crystal  system  method  ground-state Bader charge of Cl [e]  net Bader charge of the core-ionized chlorine atom, core-hole charge included [e]  ΔN_Bader of the adsorbate (core-hole state minus ground state, overestimates charge transfer)
clean Si-Co-Si trilayer-terminated CoSi₂(111)  Cl atom (bonded to Si; one of 2 alike) of intact adsorbed SiCl2, adsorption density 0.91 nm⁻²  r2SCAN on r2SCAN+rVV10 geometries  -0.74  -0.06  0.73